When monoclinic BiCsO2 (space group C2/c, #15) is calculated with r²SCAN, the K_0 is 23 GPa.
When tetragonal In7Ir2Zr (space group I4/mmm, #139) is calculated with r²SCAN, the K_0 is 103 GPa.
We ran r²SCAN on monoclinic LiNbO3 (lithium metaniobate) (space group C2/c, #15) and found that its K_0 is 77 GPa. In the lab, LiNbO3 (trigonal, R3c) shows a bulk modulus of 117.38 GPa (single crystal, 298 K, Hill average of single-crystal constants, adiabatic, ultrasonic pulse).
When tetragonal AlCu2Ga3 (space group P-4m2, #115) is calculated with r²SCAN, the K_0 is 97 GPa.